{"formula": "CdAsO2Cl", "sg": "P21/m", "xc": "OFR2", "directionally averaged hole effective mass (harmonic mean) [mₑ]": 1.560}